Computed values

Crystal, Symmetry, Case, Functional, Substitution energy [eV]
barium copper oxide (Ba₂CuO₃), Immm, "point defect H_O (next to 2 Cu), substituted fraction x = 1/15", r2SCAN, 2.67